Computed values

formula	symmetry	system	method	remark	hole conductivity effective mass (directional harmonic mean) [mₑ]
BaCaTi₂O₆	P4/mmm, #123	-1% [001] uniaxial strain	DFT (PBEsol)	doubtful	1.136